First-principles data

Task: estimate the HSE06 result for the (010) surface of BeCuGaSe3 (space group Cm) (5.7 Å film).
Answer: mean distance to the nearest neighbour 2.255 Å, distance between the film's outermost nuclei 4.372 Å and shortest distance between two atoms 2.138 Å

Q: What does r2SCAN give for the (110) BiSn$_{2}$Sr$_{2}$ surface (space group Cmmm) (4.4 Å film)?
A: The mean distance to the nearest neighbour is 3.150 Å, the distance between the film's outermost nuclei is 2.240 Å and the shortest distance between two atoms is 2.845 Å.

Task: estimate the r2SCAN result for the (010) surface of IrNiGe2 (space group Pmc21) (11.9 Å film).
Answer: mean distance to the nearest neighbour 2.377 Å, distance between the film's outermost nuclei 10.69 Å and shortest distance between two atoms 2.347 Å

Q: What does r2SCAN give for the (001) Cu$_{6}$Au$_{5}$Mn surface (space group Immm) (5.9 Å film)?
A: The mean distance to the nearest neighbour is 2.641 Å, the distance between the film's outermost nuclei is 4.086 Å and the shortest distance between two atoms is 2.611 Å.

Q: What does r2SCAN give for the (100) SnAuCu surface (space group I4/mmm) (6.1 Å film)?
A: The mean distance to the nearest neighbour is 2.655 Å, the distance between the film's outermost nuclei is 4.138 Å and the shortest distance between two atoms is 2.596 Å.

Task: estimate the r2SCAN result for the (11-20) HfPo surface (space group P6$_{3}$/mmc) (7.4 Å film).
Answer: mean distance to the nearest neighbour 2.873 Å, distance between the film's outermost nuclei 6.297 Å and shortest distance between two atoms 2.790 Å

Q: What does r2SCAN give for the (100) surface of WTiSi2 (space group Pmn21) (4.0 Å film)?
A: The mean distance to the nearest neighbour is 2.505 Å, the distance between the film's outermost nuclei is 2.380 Å and the shortest distance between two atoms is 2.504 Å.

Task: estimate the r2SCAN result for the (10-10) surface of Mg4Pt2PdAu (space group R-3m) (3.9 Å film).
Answer: mean distance to the nearest neighbour 2.598 Å, distance between the film's outermost nuclei 3.027 Å and shortest distance between two atoms 2.522 Å

Q: What does r2SCAN give for the (100) surface of LaRhSn2 (space group Cmcm) (11.3 Å film)?
A: The mean distance to the nearest neighbour is 2.765 Å, the distance between the film's outermost nuclei is 9.684 Å and the shortest distance between two atoms is 2.545 Å.

Q: What does PBEsol give for a (110) film of YScCu (about 12 Å thick (on the ordered crystal's own axes), with Ag for the outermost Cu)?
A: The mean distance to the nearest neighbour is 2.796 Å, the height between the outermost atoms is 9.421 Å and the distance from a replaced site to the nearest atom of the rest of the film is 2.793 Å.

Task: estimate the PBEsol result for the (11-20) PtCo$_{4}$Rh$_{2}$ surface (space group R3m) (5.2 Å film).
Answer: mean distance to the nearest neighbour 2.396 Å, distance between the film's outermost nuclei 4.075 Å and shortest distance between two atoms 2.313 Å

Task: estimate the r2SCAN result for the (010) Zn$_{6}$TiZr$_{5}$ surface (space group Cmmm) (6.9 Å film).
Answer: mean distance to the nearest neighbour 2.792 Å, distance between the film's outermost nuclei 4.776 Å and shortest distance between two atoms 2.760 Å